Simulation summary

1. non-crystalline Si₃N₄ with 4.3 surface NH₂ and 4.3 surface NH per square nanometer, H2 adsorbed on a full inhibitor layer of trichloro(propyl)silane (bound by Si(nPr)Cl3 + H* → SiC3H7Cl2* + HCl; 2.6 per nm²), surface cell area 1.16 nm²: HSE06-D3(BJ)//r2SCAN+rVV10 (remark: r2SCAN+rVV10 missed its lab check on layers' densities and losses; one patch of a glass that a learned potential made; the slab has a lower form) ΔE_ads for the molecularly adsorbed state (negative = stable) -0.07 eV
2. amorphous SiO₂ with 4.1 OH per 100 Å² of surface, Mo(CO)6 adsorbed, surface cell area 1.45 nm²: ωB97M-V//r2SCAN+rVV10 (remark: not checked against measurements; one patch of a glass that a learned potential made; the slab has a lower form) ΔE_ads for the molecularly adsorbed state (negative = stable) -0.78 eV
3. bare Ru(0001) surface, RuO4 adsorbed on a full inhibitor layer of acetylacetone (enol) (bound by Hacac → C5H7O2* + ½ H2; 2.5 per nm²), surface cell area 1.57 nm²: optB88-vdW//r2SCAN+rVV10 (remark: not checked against measurements; its electronic state is in doubt) ΔE_ads for the molecularly adsorbed state (negative = stable) -1.56 eV
4. clean TiN(100) surface, HfCl4 adsorbed on a full inhibitor layer of 3-hexyne (bound by hexyne → C6H9* + ½ H2; 2.8 per nm²), surface cell area 1.78 nm²: r2SCAN+rVV10 (remark: not checked against measurements; its electronic state is in doubt) ΔE_ads for the molecularly adsorbed state (negative = stable) -0.45 eV
5. W(110)-(2×1)-O (0.5 ML, threefold hollow sites), (dimethylamino)trimethylsilane adsorbed, surface cell area 1.13 nm²: RPBE//r2SCAN+rVV10 (remark: not checked against measurements) ΔE_ads for the molecularly adsorbed state (negative = stable) 0.49 eV
6. amorphous HfO2 with 6.7 OH per nm², HfI4 adsorbed on a full inhibitor layer of acetic acid (bound by AcOH + OH* → C2H3O2* + H2O; 6.7 per nm²), 1.19 nm² cell: rev-vdW-DF2//r2SCAN+rVV10 (remark: not checked against measurements; one patch of a glass that a learned potential made) ΔE_ads for the molecularly adsorbed state (negative = stable) -1.45 eV
7. amorphous Al₂O₃ with 7.2 OH per 100 Å² of surface, GaCl3 adsorbed on a full inhibitor layer of (dimethylamino)trimethylsilane (bound by SiMe3(NMe2) + H* → SiC3H9* + C2H7N; 2.7 per nm²), surface cell area 1.11 nm²: optB88-vdW//r2SCAN+rVV10 (remark: not checked against measurements; one patch of a glass that a learned potential made; the slab has a lower form) ΔE_ads for the molecularly adsorbed state (negative = stable) -1.27 eV
8. Cu native-oxide surrogate, Cu₂O(100) with 5.6 bridging OH per square nanometer, isopropoxodimethylaluminium adsorbed, surface cell area 1.43 nm²: HSE06-D3(BJ)//r2SCAN+rVV10 (remark: not checked against measurements; includes a rearrangement of the surface) ΔE_ads for the molecularly adsorbed state (negative = stable) -1.86 eV
9. bare Mo(110) surface, bis(diethylamino)silane adsorbed, surface cell area 1.12 nm²: rev-vdW-DF2//r2SCAN+rVV10 (remark: this method missed its lab check on desorption; crowded by its periodic images) ΔE_ads for the molecularly adsorbed state (negative = stable) -3.24 eV